Simulation summary

DFT-PBEsol run on rhombohedral ZnInGaO4 (IGZO) [No. 160], V_O, ordered structural model, O site with 1 Zn and 3 In nearest neighbors, q = +2 (remark: its small supercell probably lowers the symmetry; a lower structure may have been missed; this charge state may not be the stable one) finished: minimum vacancy-to-zinc distance d_min = 2.29 Å, distance of the 2 nearest-neighbour In atoms from the vacant lattice site = 2.40 Å, distance from the vacancy to the 3rd nearest In atom = 2.42 Å